1. ferroelectric orthorhombic hafnia, W substituting for Hf, total magnetic moment 1 μB for q = +1 and 2 μB for q = 0: DFT-r2SCAN (remark: this method missed its lab check) (+/0) defect level above the top of the valence band 2.74 eV, donor ionization energy (+/0) 2.20 eV